{"compound": "amorphous oxide with a metal composition of In:Ga:Zn = 1:4:1", "system": "O atom (bonded to 1 In and 2 Ga at 1.84 to 2.11 Å), pristine structure from quench run 4", "method": "r2SCAN with semicore states", "remark": "such values missed their lab check; a learned potential made the glass", "nuclear quadrupole coupling constant C_Q of ¹⁷O [MHz]": 6.22}
{"compound": "amorphous oxide with a metal composition of In:Ga:Zn = 2:3:1", "system": "O atom (of a hydroxyl; neighbours Ga at 2.05 Å (which has 6 O), Ga at 2.12 Å (5 O), In at 2.25 Å (5 O); H at 0.972 Å; 0.97 Å from the defect) at an O vacancy holding two H (charge +2; as one H on metal and a hydroxyl; the missing O was bonded to 2 In and 2 Ga; nearest metals Ga at 1.9 Å, Ga at 2.4 Å, In at 2.5 Å, In at 3.0 Å and In at 3.4 Å)", "method": "HSE06 on r2SCAN geometries", "remark": "such values missed their lab check; a learned potential made the glass", "nuclear quadrupole coupling constant C_Q of ¹⁷O [MHz]": -5.21, "electric-field-gradient (EFG) asymmetry η": 0.58}
{"compound": "amorphous In-Ga-O with In:Ga = 1:5", "system": "O atom (bonded to 1 In and 2 Ga; 3.51 Å from the defect) at an O vacancy (charge +2; the missing O was bonded to 3 Ga; nearest metals Ga at 1.7 Å, Ga at 2.1 Å, Ga at 2.2 Å, Ga at 2.5 Å and Ga at 3.3 Å)", "method": "r2SCAN", "remark": "such values missed their lab check; a learned potential made the glass; the sign means little, as η is near 1", "nuclear quadrupole coupling constant C_Q of ¹⁷O [MHz]": -4.55, "electric-field-gradient (EFG) asymmetry η": 0.99}
{"compound": "amorphous Ga-Zn-O with Ga:Zn = 5:1", "system": "O atom (bonded to 2 Ga and 1 Zn; 3.39 Å from the defect) at an O vacancy holding two H (charge 0; as two H on metals; the missing O was bonded to 3 Ga; nearest metals Ga at 1.9 Å, Ga at 2.1 Å, Ga at 2.6 Å, Ga at 3.0 Å and Ga at 3.4 Å)", "method": "r2SCAN", "remark": "such values missed their lab check; a learned potential made the glass", "nuclear quadrupole coupling constant C_Q of ¹⁷O [MHz]": 4.53, "electric-field-gradient (EFG) asymmetry η": 0.39}
{"compound": "amorphous oxide with a metal composition of In:Ga:Zn = 1:1:2", "system": "O atom (bonded to 2 In and 1 Zn; 3.17 Å from the defect) at an O vacancy holding one H (charge +1; as H on metal; the missing O was bonded to 1 Ga and 2 Zn; nearest metals Ga at 1.9 Å, Zn at 1.9 Å, Zn at 2.5 Å, Ga at 3.3 Å and Zn at 3.4 Å)", "method": "LAK on r2SCAN geometries", "remark": "such values missed their lab check; a learned potential made the glass", "nuclear quadrupole coupling constant C_Q of ¹⁷O [MHz]": 4.85}
{"compound": "amorphous In-Zn oxide (In:Zn = 2:1)", "system": "O atom (bonded to 3 In and 1 Zn; 3.14 Å from the defect) at two interstitial H from a split H2 (charge 0; as one H on metal and a hydroxyl; the metals nearest to either H are Zn at 1.6 Å, Zn at 2.4 Å, In at 2.5 Å, Zn at 2.6 Å and In at 2.7 Å)", "method": "LAK on r2SCAN geometries", "remark": "such values missed their lab check; a learned potential made the glass", "nuclear quadrupole coupling constant C_Q of ¹⁷O [MHz]": 0.85}
{"compound": "InGaZnO4 quenched into the amorphous state at 3 K ps⁻¹", "system": "O atom (bonded to 1 In and 2 Ga; 3.37 Å from the defect) at interstitial H (charge +1; as a hydroxyl; nearest metals Ga at 2.4 Å, Zn at 2.5 Å, In at 2.9 Å, Zn at 3.0 Å and Ga at 3.3 Å)", "method": "HSE06 on r2SCAN geometries", "remark": "such values missed their lab check; a learned potential made the glass", "nuclear quadrupole coupling constant C_Q of ¹⁷O [MHz]": -4.31}
{"compound": "amorphous oxide with a metal composition of In:Ga:Zn = 1:3:2", "system": "O atom (bonded to 2 Ga and 1 Zn; 1.67 Å from the defect) at interstitial H (charge +1; as a hydroxyl; nearest metals Zn at 2.3 Å, Ga at 2.3 Å, Zn at 2.8 Å, Ga at 2.9 Å and Ga at 3.0 Å)", "method": "HSE06 on r2SCAN geometries", "remark": "such values missed their lab check; a learned potential made the glass; includes a lasting rearrangement of the glass", "nuclear quadrupole coupling constant C_Q of ¹⁷O [MHz]": 4.05}
{"compound": "amorphous oxide with a metal composition of In:Ga:Zn = 3:2:1", "system": "O atom (bonded to 3 In and 1 Ga; 3.38 Å from the defect) at interstitial H (charge -1; as H on metal; nearest metals Ga at 1.6 Å, Ga at 2.9 Å, In at 3.0 Å, Zn at 3.5 Å and Ga at 3.5 Å)", "method": "HSE06 on r2SCAN geometries", "remark": "such values missed their lab check; a learned potential made the glass; usually not the lowest form at this charge", "nuclear quadrupole coupling constant C_Q of ¹⁷O [MHz]": 3.91}
{"compound": "amorphous In-Zn-O with In:Zn = 1:2", "system": "O atom (bonded to 2 In and 2 Zn at 1.97 to 2.25 Å), pristine structure from quench run 6", "method": "LAK on r2SCAN geometries", "remark": "such values missed their lab check; a learned potential made the glass", "nuclear quadrupole coupling constant C_Q of ¹⁷O [MHz]": 5.12}
{"compound": "amorphous In-Zn-O with In:Zn = 5:1", "system": "O atom (bonded to 4 In at 2.08 to 2.20 Å), pristine structure from quench run 3", "method": "LAK on r2SCAN geometries", "remark": "such values missed their lab check; a learned potential made the glass", "nuclear quadrupole coupling constant C_Q of ¹⁷O [MHz]": 2.01}
{"compound": "amorphous In-Ga-Zn oxide (In:Ga:Zn = 1:1:4)", "system": "O atom (bonded to 1 Ga and 3 Zn; 3.68 Å from the defect) at an O vacancy (charge 0; the missing O was bonded to 3 Zn; nearest metals Zn at 1.6 Å, Zn at 1.7 Å, Zn at 2.1 Å, Zn at 3.0 Å and Zn at 3.0 Å)", "method": "r2SCAN", "remark": "such values missed their lab check; a learned potential made the glass", "nuclear quadrupole coupling constant C_Q of ¹⁷O [MHz]": -2.84, "electric-field-gradient (EFG) asymmetry η": 0.62}